Simulation summary

Crystal  Space group  Functional  Density [g/cm³]  Energy above competing phases [meV/atom]  Cohesive energy [eV/atom]
W4Ni3S8Br6  P312  r2SCAN+rVV10  6.13  13  4.70
Ti2GdNaO6  Cmcm  r2SCAN  5.57  32  6.44